Computed values

Mn6ZnInC2 in P4/mmm by MACE-MPA-0 (machine-learned potential) -> bulk elastic modulus 148 GPa
NiScP in F-43m, cubic by PBEsol -> bulk elastic modulus 143 GPa
NiPtCo2 in R3m, rhombohedral by MACE-MPA-0 (machine-learned potential) -> bulk elastic modulus 209 GPa
PbSe in Cmcm, orthorhombic by GFN1-xTB (tight binding) (remark: doubtful: it relaxed to a cell whose proportions differ from the given one's by over 8%) -> bulk elastic modulus 52 GPa; vs experiment: PbSe (cubic, Fm-3m): bulk modulus 54 GPa (from elastic constants)
Zr4AlGe in P-6m2 by PET-OMAD-S (machine-learned potential) -> bulk elastic modulus 107 GPa
Al5Sb4As in I-4, tetragonal by PBEsol -> bulk elastic modulus 57 GPa
Al2GaP3 in I-4m2, tetragonal by PET-OMat-S (machine-learned potential) -> bulk elastic modulus 79 GPa
trigonal Te in P3121 by LDA -> bulk elastic modulus 41 GPa; vs experiment: bulk modulus 23 GPa (298 K, isothermal)
Hf in Fm-3m, cubic by PBE -> bulk elastic modulus 103 GPa; vs experiment: Hf (phase not stated): bulk modulus 109 GPa (298 K, isothermal)
L12 Cu3Pt, in the PtNi3 lattice by EAM (force field) -> bulk elastic modulus 202 GPa
Ga4P2AsSb in P-42m, tetragonal, in the In4P2AsSb lattice by GFN1-xTB (tight binding) -> bulk elastic modulus 27 GPa
HfZrGe2O8 in Pmmm by PBE -> bulk elastic modulus 192 GPa
EuTe in Fm-3m, cubic by PBEsol -> bulk elastic modulus 40 GPa; vs experiment: bulk modulus 35.7 GPa (77.6 K)
MoTaN2 in P-3m1, trigonal by SevenNet-l3i5 (machine-learned potential) -> bulk elastic modulus 237 GPa
RuAsN in Pmn2_1, orthorhombic by PBEsol -> bulk elastic modulus 240 GPa
Bi2Te3-type In2Te3 in R-3m, on the lattice of Sb2Te3 by PBE+D3(BJ) -> bulk elastic modulus 24 GPa